## gaseous SeH(OEt), name: ethoxohydridoselenium
ωB97X-D3(BJ) results
zero point energy (ZPE): 2.137 eV

## gaseous TiCp2Me2⁻, doublet, anion of: bis(cyclopentadienyl)dimethyltitanium
ωB97X-D3(BJ) results
zero point energy (ZPE): 6.512 eV

## gaseous InClBr2⁺, doublet, cation of: dibromochloroindium
ωB97X-D3(BJ) results
zero point energy (ZPE): 0.072 eV

## gaseous SiF4(NMe3)⁻, doublet, in loosely held pieces, anion of: tetrafluoro(trimethylamine)silicon
ωB97X-D3(BJ) results
remark: the ion is at best metastable
zero point energy (ZPE): 3.593 eV

## gaseous TiF3(NH3)⁺, singlet, cation of: amminetrifluorotitanium
ωB97X-D3(BJ) results
zero point energy (ZPE): 1.270 eV
lowest harmonic vibrational wavenumber: 80 cm-1
highest harmonic vibrational frequency: 3518 cm-1

## gaseous IrF(NH2)⁺, triplet, cation of: amidofluoroiridium
ωB97X-D3(BJ) results
zero point energy (ZPE): 0.761 eV
lowest harmonic vibrational wavenumber: 119 cm-1
highest harmonic vibrational frequency: 3528 cm-1

## gaseous AsBr, name: arsenic monobromide
ωB97X-D3(BJ) results
zero point energy (ZPE): 0.020 eV
harmonic wavenumber (ωe): 329 cm-1

## gaseous SiHFCl⁻, singlet, anion of: chlorofluorosilyl radical
ωB97X-D3(BJ) results
zero point energy (ZPE): 0.296 eV

## gaseous Ge(vinyl)3⁺, singlet, cation of: trivinylgermanium
ωB97X-D3(BJ) results
zero point energy (ZPE): 3.510 eV

## gaseous PH2Et⁺, doublet, cation of: ethylphosphine
ωB97X-D3(BJ) results
zero point energy (ZPE): 2.273 eV

## gaseous TiCp(OH), name: (cyclopentadienyl)(hydroxo)titanium
ωB97X-D3(BJ) results
zero point energy (ZPE): 2.630 eV

## gaseous TiCp2Cl2⁻, doublet, anion of: dichlorobis(cyclopentadienyl)titanium
ωB97X-D3(BJ) results
zero point energy (ZPE): 4.703 eV

## gaseous InCl2Br⁻, doublet, anion of: bromodichloroindium
ωB97X-D3(BJ) results
zero point energy (ZPE): 0.065 eV

## gaseous In(NMe2)3⁺, doublet, cation of: tris(dimethylamido)indium
ωB97X-D3(BJ) results
zero point energy (ZPE): 6.674 eV

## gaseous RhCl2(OH), name: dichloro(hydroxo)rhodium
ωB97X-D3(BJ) results
remark: a ground state's spin is unsure
zero point energy (ZPE): 0.445 eV
lowest harmonic vibrational wavenumber: 99 cm-1
highest harmonic vibrational frequency: 3803 cm-1

## gaseous MoCl3, name: molybdenum trichloride
ωB97X-D3(BJ) results
zero point energy (ZPE): 0.097 eV